amorphous As49Se51 by DFT-r2SCAN (remark: a learned potential made the glass) => ε(0) 12.0
a-HfO2-Y2O3-La2O3 (molar ratio 90.1:5.5:4.4) by DFT-r2SCAN (remark: a learned potential made the glass) => ε(0) 20.3
a-Hf0.82Sc0.18O1.3N0.41 by DFT-r2SCAN (remark: a learned potential made the glass) => ε(0) 22.6
a-CaO–SiO2–Al2O3 (48 mol% CaO, 37.7 mol% SiO2, 14.3 mol% Al2O3) by DFT-r2SCAN (remark: a learned potential made the glass) => ε(0) 8.63
a-S61As22In17 by DFT-r2SCAN (remark: a learned potential made the glass) => ε(0) 11.6
a-Y2O3–SrO–HfO2 (26.6 mol% Y2O3, 48.1 mol% SrO, 25.3 mol% HfO2) by r2SCAN+rVV10 (remark: a learned potential made the glass) => dens. 5.690 g/cm^3, E-modulus 90.4 GPa, average cation CN 6.03, mean bond length ⟨d⟩ 2.346 angstrom, ΔEf -3.56 eV per atom
a-S60As22Ga18 by r2SCAN+rVV10 (remark: a learned potential made the glass) => dens. 3.188 g/cm^3, E-modulus 23.7 GPa, mean coordination 2.73, mean bond length ⟨d⟩ 2.283 angstrom, ΔEf -0.324 eV per atom
a-Al2O3–BaO–HfO2 (60 mol% Al2O3, 24 mol% BaO, 16 mol% HfO2) by DFT-r2SCAN (remark: a learned potential made the glass) => ε(0) 10.4
a-Al0.6Hf0.4O1.17N0.35 by r2SCAN+rVV10 (remark: a learned potential made the glass) => dens. 6.234 g/cm^3, E-modulus 159 GPa, average cation CN 5.04, mean bond length ⟨d⟩ 1.963 angstrom, ΔEf -2.94 eV per atom
amorphous Hf68Ba32 oxynitride with 5% N by r2SCAN+rVV10 (remark: a learned potential made the glass) => dens. 7.781 g/cm^3, E-modulus 95.0 GPa, average cation CN 6.36, mean bond length ⟨d⟩ 2.351 angstrom, ΔEf -3.50 eV per atom
a-Bi2O3–Al2O3–SiO2 (46.8 mol% Bi2O3, 36.7 mol% Al2O3, 16.5 mol% SiO2) by r2SCAN+rVV10 (remark: a learned potential made the glass) => dens. 6.395 g/cm^3, E-modulus 66.5 GPa, average cation CN 4.65, mean bond length ⟨d⟩ 2.051 angstrom, ΔEf -2.25 eV per atom
amorphous Zr33Ta31Ti31Ge5 oxide by r2SCAN with HSE06's shift (remark: a learned potential made the glass) => computed Tauc gap energy ET 4.39 eV, index of refraction (n) for 633 nm light 2.194